First-principles data

Q: What does r2SCAN+rVV10 give for a neutral iodine vacancy in Ag1 As1 I2 Sr2 [P63/mmc, no. 194] (I-rich)?
A: The formation enthalpy is 3.37 eV.

Task: estimate the r2SCAN+rVV10 result for a neutral Te vacancy in Ag2MgSnTe4 [I-42m] (Te-rich).
Answer: formation enthalpy 1.74 eV

Q: What does r2SCAN+rVV10 give for a neutral Se vacancy in KInSe [P63mc] (Se-rich)?
A: The formation enthalpy is 3.18 eV.

Q: What does HSE06 hybrid DFT give for a neutral oxygen vacancy in O9 Sr4 Ta2 [P-3c1, no. 165] (O-rich)?
A: The formation enthalpy is 5.97 eV.

Task: estimate the r2SCAN meta-GGA result for a neutral aluminum vacancy in Al2 B4 W5 [Immm, no. 71] (Al-rich).
Answer: formation enthalpy 0.42 eV

Q: What does r2SCAN meta-GGA give for a neutral nitrogen vacancy in B1 In1 N1 Nb1 O3 [P3, no. 143] (N-rich)?
A: The formation enthalpy is 8.38 eV.

Task: estimate the r2SCAN meta-GGA result for a neutral molybdenum vacancy in Mo1 S3 Y1 [P-31m, no. 162] (Mo-rich).
Answer: formation enthalpy 1.35 eV

Q: What does r2SCAN meta-GGA give for a neutral O vacancy in Pb5ZrTi4O15 [Cmm2] (O-rich)?
A: The formation enthalpy is 5.25 eV.

Q: What does r2SCAN+rVV10 give for a neutral oxygen vacancy in Bi1 Li1 Mg1 O4 [P4122, no. 91] (O-rich)?
A: The formation enthalpy is 1.74 eV.

Q: What does r2SCAN meta-GGA give for a neutral iron vacancy in Al1 Fe1 Ir3 Li1 [P-6, no. 174] (Fe-rich)?
A: The formation enthalpy is 1.10 eV.

Q: What does r2SCAN meta-GGA give for a neutral oxygen vacancy in Nd7 O24 Ru8 Th1 [Pmm2, no. 25] (O-rich)?
A: The formation enthalpy is 4.31 eV.

Task: estimate the r2SCAN+rVV10 result for a neutral mercury vacancy in Ba1 Hg1 Te2 [I4/mcm, no. 140] (Hg-rich).
Answer: formation enthalpy 1.21 eV

Task: estimate the r2SCAN+rVV10 result for a neutral copper vacancy in Be4 Cu1 Pd1 [F-43m, no. 216] (Cu-rich).
Answer: formation enthalpy 1.78 eV

Q: What does r2SCAN meta-GGA give for a neutral oxygen vacancy in Bi1 O4 Re1 [C2/c, no. 15] (O-rich)?
A: The formation enthalpy is 3.75 eV.

Q: What does r2SCAN meta-GGA give for a neutral S vacancy in Ba4CuAsS3 [P63/mmc] (S-rich)?
A: The formation enthalpy is 4.95 eV.

Task: estimate the r2SCAN meta-GGA result for a neutral O vacancy in Ba7LaMnNb15O48 [P1] (O-rich).
Answer: formation enthalpy 2.92 eV